{"compound": "initially bare Si0.5Ge0.5(100), with buckled dimers (p(2×2)), after adsorbing 4.9 HF per nm²", "system": "cell area 1.23 nm²", "method": "r²SCAN+rVV10", "remark": "a rebuilt layer, which a real surface needn't reach; from a provisional projection; one random arrangement of the alloy", "mean ICOHP of the intact back bonds to Ge, Si before the modification (surface Ge bonded to 1 H of the added atoms) [eV]": -4.79, "mean ICOHP of the intact back bonds to Ge, Si after the modification (surface Ge bonded to 1 H of the added atoms) [eV]": -5.22}
{"compound": "surface reaction RhH(PF3)4_ads → RhH(PF3)3_ads + PF3_ads on Rh(111) with a P precoverage of 5.1 × 10¹⁴ atoms/cm²", "system": "A = 1.57 nm²", "method": "harmonic transition-state theory on RPBE//rev-vdW-DF2", "log10 of the reaction probability per gas-surface collision at 300 °C": -17.9}
{"compound": "near-interface Si dangling bond with two O and one Si back-bonds at SiO2 on Si(111)", "system": "1.4 Å into the amorphous SiO2 from interface 1, total charge 0, reaction: Si• + H2 → Si-H + H", "method": "HISS", "remark": "one path at one site in one model; the released atom ends up bonded, not free; an end point may not be fully relaxed; more than one step, with one saddle converged; the same calculation in HSE06 missed its lab check", "barrier for the forward reaction [eV]": 0.64}
{"compound": "the reaction Al(CH3CH(CH2)CH3)2* + Co(tmeda)Cl2* → Al(CH3CH(CH2)CH3)2Cl* + Co(tmeda)Cl* on Al/Co-terminated CoAl(110)", "system": "tmeda: tetramethylethylenediamine", "method": "rev-vdW-DF2", "remark": "this method puts whole depositions too far uphill", "ΔrE for separately adsorbed species [eV]": -0.66}
{"compound": "CH2/m-ZrO2(-111) (clean surface)", "system": "molecular adsorption, coverage 0.75 nm⁻²", "method": "r²SCAN+rVV10", "d_min(C_ads-Zr_surf) [Å]": 2.23, "d_min(C_ads-O_surf) [Å]": 1.43, "maximum adsorption-induced C–H bond length change [Å]": 0.014}
{"compound": "an O vacancy in amorphous In-Ga-Zn oxide (In:Ga:Zn = 10:1:1)", "system": "mean over samples", "method": "DD-PBE0", "remark": "a learned potential made the glass; not checked against measurements; some of its traps are shallow in r2SCAN, and may ionise in a larger cell", "thermodynamic (+2/0) level measured downwards from the conduction band minimum, with the site optimized separately for each charge state [eV]": -0.27}
{"compound": "uncovered (0001) face of cobalt", "system": "Hf atom (in Cl3Hf; bonded to 3 Cl, and to 2 Co of the surface) of the adsorbed product of the step HfCl4 → HfCl3* + Cl*, adsorbed at a surface density of 1.19 × 10¹⁴ per cm²", "method": "RPBE ΔSCF on r²SCAN+rVV10 geometries", "remark": "not checked against measurements; the product may have lower forms; less sure for a transition metal in a compound", "hafnium 4f7/2 core-electron binding energy shift (ΔCEBE) from Hf bonded to 4 Cl in gaseous HfCl4, after addition of the work function of the surface without adsorbate [eV]": -3.50}
{"compound": "SiO* → O* + Si* step on silicon-terminated TaSi2(10-12)", "method": "harmonic transition-state theory on rev-vdW-DF2", "remark": "this method missed its lab check on barriers", "log10 k_fwd (s⁻¹) at 200 °C": 8.4, "log10 k_fwd (s⁻¹) at 300 °C": 9.2, "log10 k_fwd (s⁻¹) at 400 °C": 9.7, "log10 of the reaction probability per gas-surface collision at 300 °C": 0.0}
{"compound": "4H-silicon carbide", "system": "4H polytype, quasicubic silicon site", "method": "HSE06 hybrid DFT", "nearest-neighbor Si–C distance (4 C atoms) [Å]": 1.88, "stretching force constant between silicon and each of its 4 nearest carbon atoms [eV/Å²]": 10.7}
{"compound": "model SiOCH: methylated a-SiO2, 2.8 Si-CH3 nm⁻², 1.4 OH nm⁻²", "system": "reaction O-H* + Si2Cl6 → O-SiCl3* + SiHCl3, supercell area of 1.45 nm²", "method": "rev-vdW-DF2//r²SCAN+rVV10", "remark": "r2SCAN+rVV10 missed its lab check on barriers; one patch of a glass that a learned potential made; the slab may have a lower form", "ΔE‡ (from the adsorbed state) [eV]": 1.54, "ETS − E(separated reactants) [eV]": 1.05}
{"compound": "clean NiO(100)", "system": "reaction Ni* + CH3COOH(g) → Ni(CH3COO)* + H* (on O) at a top Ni atom (originally bonded to 5 O), cell area 1.38 nm²", "method": "HSE06-D3(BJ)//r²SCAN+rVV10", "remark": "not checked against measurements", "reaction energy of ligand uptake [eV]": -1.32}
{"compound": "platinum silicide (PtSi)", "space_group": "Pnma, #62", "system": "Si randomly substituted for Pt, 3.0 defects per 100 lattice sites, i.e. 6% of the Pt sublattice", "method": "r²SCAN on PBEsol geometries", "remark": "the perfect host distorts too; many defects may have changed form on relaxing", "N(EF) [states/(eV atom)]": 0.25}